Calculated properties

Sr3SeS2 [No. 71]
functional: r2SCAN+rVV10 shifted to the HSE06 gap
n(0): 2.11
optical dielectric constant: 4.45
refractive index at a wavelength of 589 nm: 2.20
optical birefringence (λ → ∞): 0.001
birefringence value (Δn) at λ = 589 nm: 0.002
Abbe no.: 17

Li3Y3HfS8 [No. 166]
functional: r2SCAN shifted to the HSE06 gap
n(0): 2.36
optical dielectric constant: 5.57
refractive index at a wavelength of 589 nm: 2.50
optical birefringence (λ → ∞): 0.135
birefringence value (Δn) at λ = 589 nm: 0.170
energy at which direct absorption first reaches 1 per micrometre: 3.21 eV

C14H10Hg2S2 [No. 2]
functional: r2SCAN+rVV10 shifted to the HSE06 gap
n(0): 2.16
optical dielectric constant: 4.66
refractive index at a wavelength of 589 nm: 2.49
optical birefringence (λ → ∞): 0.988
birefringence value (Δn) at λ = 589 nm: 1.642
energy at which direct absorption first reaches 1 per micrometre: 2.43 eV

Li3RhF6 [R-3]
functional: r2SCAN shifted to the HSE06 gap
n(0): 1.55
optical dielectric constant: 2.40
refractive index at a wavelength of 589 nm: 1.57
optical birefringence (λ → ∞): 0.006
birefringence value (Δn) at λ = 589 nm: 0.006
Abbe no.: 54

SrPdVO5 [No. 2]
functional: r2SCAN shifted to the HSE06 gap
n(0): 2.60
optical dielectric constant: 6.73
refractive index at a wavelength of 589 nm: 2.48
optical birefringence (λ → ∞): 1.050
birefringence value (Δn) at λ = 589 nm: 0.803
energy at which direct absorption first reaches 1 per micrometre: 1.86 eV

Cs2MnTaS4 [No. 70]
functional: r2SCAN+rVV10 shifted to the HSE06 gap
n(0): 2.58
optical dielectric constant: 6.67
refractive index at a wavelength of 589 nm: 2.09
optical birefringence (λ → ∞): 1.308
birefringence value (Δn) at λ = 589 nm: 0.396
energy at which direct absorption first reaches 1 per micrometre: 0.92 eV

Ca2RuF8 [No. 12]
functional: r2SCAN shifted to the HSE06 gap
n(0): 1.57
optical dielectric constant: 2.47
refractive index at a wavelength of 589 nm: 1.59
optical birefringence (λ → ∞): 0.078
birefringence value (Δn) at λ = 589 nm: 0.086
Abbe no.: 46

La3N2Br3 [Cmcm]
functional: r2SCAN+rVV10 shifted to the HSE06 gap
n(0): 2.29
optical dielectric constant: 5.23
refractive index at a wavelength of 589 nm: 2.40
optical birefringence (λ → ∞): 0.136
birefringence value (Δn) at λ = 589 nm: 0.167
energy at which direct absorption first reaches 1 per micrometre: 2.60 eV